First-principles data

| Compound | Space group | Case | Method | Result |
|---|---|---|---|---|
| Cs4BeAs2 | R-3m | - | r2SCAN meta-GGA | computed E_g 1.22 eV |
| HfSnPtSe6 | R3 | - | PET-OMat-S+D3(BJ) (machine-learned potential) | B_0 41 GPa |
| Cu2GeS2Se | Imm2 | -1% biaxial strain in the (001) plane | MACE-MPA-0 (machine-learned potential) | min. optical phonon freq. at Γ (imag. as negative) 66.02 cm⁻¹ |
| ordered Zr0.5Ti0.5Se2Br2 | C2 | in the ZrTiS4Br4 lattice | rVV10 | min. optical phonon freq. at Γ (imag. as negative) 57.69 cm⁻¹ |